Ru₂Nb₂La (I4/mmm); r2SCAN; minimum Nb–Ru interatomic distance 2.58 Å; minimum La–Ru interatomic distance 3.40 Å
In₂ZnCu (Amm2); r2SCAN; minimum Cu–Zn interatomic distance 2.50 Å; minimum Cu–In interatomic distance 2.70 Å; minimum Zn–In interatomic distance 2.74 Å